First-principles data

crystal  symmetry  system  theory  remark  result
HgZnSe2  I-42d  Ga substituting for Zn, 1 in 8  PBEsol  -  computed gap between the highest occupied and lowest unoccupied levels 0.000 eV
Cd₆SSe₃Te₂  Pm  Sb substituting for Te (Sb_Te) (site 1 of 2), 1 in every 8 substituted  BEEF-vdW  -  computed gap between the highest occupied and lowest unoccupied levels 0.000 eV
K₂AuMnBr₆  P1̄  Cs substituting for K (Cs_K), 1 in every 6 substituted  HSE06  -  computed gap between the highest occupied and lowest unoccupied levels 1.422 eV; net spin magnetic moment per cell 12 Bohr magnetons; maximum site-projected spin moment 4.066 Bohr magnetons
ReSTe  F4̄3m  Cd substituting for Re (Cd_Re), 1 in every 16 substituted  PBEsol  -  computed gap between the highest occupied and lowest unoccupied levels 0.000 eV
CuI₂O₆  P2₁/m  neutral Cu vacancy defect (Vac_Cu), supercell of 36 atoms  HSE06+D3(BJ)  -  computed gap between the highest occupied and lowest unoccupied levels 1.521 eV; net spin magnetic moment per cell 1 Bohr magnetons; maximum site-projected spin moment 0.787 Bohr magnetons
LuPdAs  P31m  -  HSE06  -  computed gap between the highest occupied and lowest unoccupied levels 0.054 eV
CaScAuSe₃  P2₁/m  K substituting for Ca (K_Ca), 1 in every 4 substituted  HSE06  -  computed gap between the highest occupied and lowest unoccupied levels 0.000 eV
stannite-type Cu₂HgSnSe₄  -  Rh substituting for Cu (Rh_Cu), 1 in every 8 substituted  HSE06  doubtful: the moment doesn't fit the electron count, so bands are partly filled on this k-mesh  computed gap between the highest occupied and lowest unoccupied levels 0.000 eV; net spin magnetic moment per cell 2.25 Bohr magnetons; maximum site-projected spin moment 1.373 Bohr magnetons
K₄RhO₅  I4  neutral Cu interstitial defect (Cuᵢ), supercell of 30 atoms  DD-PBE0  -  computed gap between the highest occupied and lowest unoccupied levels 1.603 eV; net spin magnetic moment per cell 8 Bohr magnetons; maximum site-projected spin moment 1.318 Bohr magnetons
In5As2Sb3  Cm  Sn substituting for Sb (site 2 of 3), 1 in 9  vdW-DF2  -  computed gap between the highest occupied and lowest unoccupied levels 0.000 eV
La₃ScO₆  Amm2  N substituting for O (N_O) (next to 2 Sc), 1 in every 18 substituted  r2SCAN+D3(BJ)-ATM  -  computed gap between the highest occupied and lowest unoccupied levels 1.276 eV
Mo₂CrS₂Se₄  P3m1  Sb substituting for Se (Sb_Se) (site 2 of 4), 1 in every 16 substituted  HSE06  doubtful: the moment doesn't fit the electron count, so bands are partly filled on this k-mesh  computed gap between the highest occupied and lowest unoccupied levels 0.000 eV; net spin magnetic moment per cell 8.5 Bohr magnetons; maximum site-projected spin moment 2.721 Bohr magnetons